ordered PtSe₀.₂₅S₀.₇₅ [P4̄m2]
functional: DFT-r2SCAN
elastic constant C11: 202 GPa
elastic constant C12: 55.7 GPa
elastic constant C13: 122 GPa
elastic constant C33: 309 GPa
elastic constant C44: 25.3 GPa
elastic constant C66: 10.9 GPa

suolunite (Ca₂Si₂O₅(OH)₂·H₂O) [Fdd2]
functional: DFT-r2SCAN
elastic constant C44: 46.1 GPa
elastic constant C55: 47.8 GPa
elastic constant C66: 47.3 GPa

SnH₅C₂PO₃ [Cc]
functional: r²SCAN+rVV10 and r²SCAN
elastic constant C46: 4.5 GPa

dipotassium triselenide (K₂Se₃) [Cmc2₁]
functional: r²SCAN+rVV10 and r²SCAN
elastic constant C11: 44.9 GPa
elastic constant C12: 14.7 GPa
elastic constant C13: 10.8 GPa
elastic constant C22: 30.5 GPa
elastic constant C23: 12.0 GPa
elastic constant C33: 32.3 GPa

Na10Be4Si4O17 [P-43m]
functional: DFT-r2SCAN
elastic constant C11: 135 GPa
elastic constant C12: 46.3 GPa
elastic constant C44: 36.1 GPa

GaCuTeSe [I2₁2₁2₁]
functional: r²SCAN+rVV10 and r²SCAN
elastic constant C11: 89.7 GPa
elastic constant C12: 52.1 GPa
elastic constant C13: 51.5 GPa
elastic constant C22: 88.7 GPa
elastic constant C23: 52.3 GPa
elastic constant C33: 88.5 GPa

defect chalcopyrite HgIn2Te4 [I-4]
functional: r²SCAN+rVV10 and r²SCAN
elastic constant C11: 40.4 GPa
elastic constant C12: 22.1 GPa
elastic constant C13: 23.8 GPa
elastic constant C33: 41.6 GPa
elastic constant C44: 21.1 GPa
elastic constant C66: 20.7 GPa

Ga₅As₃Se₃ [Pmm2]
functional: r²SCAN+rVV10 and r²SCAN
elastic constant C44: 35.6 GPa
elastic constant C55: 44.0 GPa
elastic constant C66: 15.3 GPa

KHTeOF₄ [P2₁]
functional: DFT-r2SCAN
elastic constant C11: 44.3 GPa
elastic constant C12: 14.2 GPa
elastic constant C13: 15.9 GPa
elastic constant C22: 30.7 GPa
elastic constant C23: 11.5 GPa
elastic constant C33: 33.9 GPa

ZnMnIn2O6 [R3]
functional: r²SCAN+U and HSE06
elastic constant C15: -5.2 GPa

AgAlGeO4 [I-4]
functional: DFT-r2SCAN
elastic constant C16: 2.1 GPa

CsSiB₃O₇ [Pna2₁]
functional: DFT-r2SCAN
elastic constant C11: 67.3 GPa
elastic constant C12: 18.4 GPa
elastic constant C13: 22.5 GPa
elastic constant C22: 26.7 GPa
elastic constant C23: 16.8 GPa
elastic constant C33: 126 GPa

LaBSe₃ [Pna2₁]
functional: DFT-r2SCAN
elastic constant C11: 53.1 GPa
elastic constant C12: 44.6 GPa
elastic constant C13: 39.3 GPa
elastic constant C22: 73.8 GPa
elastic constant C23: 32.5 GPa
elastic constant C33: 77.5 GPa

VZn₂IO₇ [Pc]
functional: DFT-r2SCAN
elastic constant C44: 33.4 GPa
elastic constant C55: 32.8 GPa
elastic constant C66: 36.1 GPa
elastic constant C15: 17.2 GPa
elastic constant C25: 1.0 GPa
elastic constant C35: 3.4 GPa

GaBi₃S₆ [Cmc2₁]
functional: r²SCAN+rVV10 and r²SCAN
elastic constant C11: 99.1 GPa
elastic constant C12: 32.9 GPa
elastic constant C13: 56.4 GPa
elastic constant C22: 88.5 GPa
elastic constant C23: 44.6 GPa
elastic constant C33: 103 GPa

Ga₂Se₂S [Cc]
functional: DFT-r2SCAN
elastic constant C44: 22.5 GPa
elastic constant C55: 21.4 GPa
elastic constant C66: 22.6 GPa
elastic constant C15: -3.9 GPa
elastic constant C25: 0.1 GPa
elastic constant C35: -5.6 GPa

ordered PbZr₀.₅Ti₀.₅O₃ [Cm]
functional: DFT-r2SCAN
elastic constant C46: 9.8 GPa

AlNiNd₃S₇ [P6₃]
functional: r²SCAN and HSE06
elastic constant C11: 109 GPa
elastic constant C12: 33.7 GPa
elastic constant C13: 50.9 GPa
elastic constant C33: 89.0 GPa
elastic constant C44: 37.8 GPa

Tl3PbBr5 [P212121]
functional: r²SCAN+rVV10 and r²SCAN
elastic constant C44: 10.4 GPa
elastic constant C55: 10.9 GPa
elastic constant C66: 11.5 GPa

ScAgP₂O₇ [C2]
functional: DFT-r2SCAN
elastic constant C11: 232 GPa
elastic constant C12: 85.5 GPa
elastic constant C13: 97.7 GPa
elastic constant C22: 175 GPa
elastic constant C23: 119 GPa
elastic constant C33: 202 GPa

InNb3O9 [P21]
functional: DFT-r2SCAN
elastic constant C46: 10.5 GPa

digallium tritelluride (Ga₂Te₃) [Imm2]
functional: r²SCAN+rVV10 and r²SCAN
elastic constant C44: 24.3 GPa
elastic constant C55: 23.6 GPa
elastic constant C66: 9.2 GPa

In₇S₁₀ [R32]
functional: r²SCAN+rVV10 and r²SCAN
elastic constant C11: 32.9 GPa
elastic constant C12: 10.3 GPa
elastic constant C13: 13.6 GPa
elastic constant C33: 57.2 GPa
elastic constant C44: 14.7 GPa
elastic constant C14: -1.9 GPa

MgHfIrAl [F-43m]
functional: DFT-r2SCAN
elastic constant C11: 205 GPa
elastic constant C12: 134 GPa
elastic constant C44: 115 GPa

BaAgP3O9 [P212121]
functional: DFT-r2SCAN
elastic constant C44: 23.3 GPa
elastic constant C55: 15.5 GPa
elastic constant C66: 23.4 GPa

GeAsP [P2₁]
functional: r²SCAN+rVV10 and r²SCAN
elastic constant C46: 4.0 GPa

MgAu2(SO4)4 [Fdd2]
functional: DFT-r2SCAN
elastic constant C44: 12.7 GPa
elastic constant C55: 30.4 GPa
elastic constant C66: 22.7 GPa

TiRuTe [F-43m]
functional: DFT-r2SCAN
elastic constant C11: 241 GPa
elastic constant C12: 118 GPa
elastic constant C44: 58.0 GPa

CuNiSbS3 [P212121]
functional: DFT-r2SCAN
elastic constant C11: 65.6 GPa
elastic constant C12: 38.8 GPa
elastic constant C13: 40.7 GPa
elastic constant C22: 108 GPa
elastic constant C23: 40.1 GPa
elastic constant C33: 97.2 GPa

silicon monotelluride (SiTe) [Cmc2₁]
functional: r²SCAN+rVV10 and r²SCAN
elastic constant C11: 113 GPa
elastic constant C12: 21.0 GPa
elastic constant C13: 5.0 GPa
elastic constant C22: 27.2 GPa
elastic constant C23: 6.4 GPa
elastic constant C33: 102 GPa

ordered Mg₀.₅Zn₀.₅S [Cm]
functional: DFT-r2SCAN
elastic constant C11: 119 GPa
elastic constant C12: 38.0 GPa
elastic constant C13: 49.5 GPa
elastic constant C22: 113 GPa
elastic constant C23: 52.7 GPa
elastic constant C33: 104 GPa

TbTlP₂Se₆ [P2₁]
functional: r²SCAN+rVV10 and r²SCAN
elastic constant C11: 59.6 GPa
elastic constant C12: 21.5 GPa
elastic constant C13: 19.2 GPa
elastic constant C22: 48.6 GPa
elastic constant C23: 22.7 GPa
elastic constant C33: 37.3 GPa